Calculated properties

At the DFT-r2SCAN level, MnNi7As2 [I4/mmm, tetragonal] shows a lattice mismatch strain with Si(111) at the best simple match of 6.2 %.
According to DFT-r2SCAN, ScFe6Ga6 [Immm, orthorhombic] has a lattice mismatch strain with Si(111) at the best simple match of 21.1 %.